Calculated properties

Mo at the fcc Cu Σ27 (115) symmetric tilt boundary about [1-10], solute coverage 1.0 atoms/nm² by RPBE (remark: the same calculation in r2SCAN missed its lab check; may depend on the cell's size) → min. E_seg, E(most stable segregation site) − E(most stable site in bulk Cu) -0.30 eV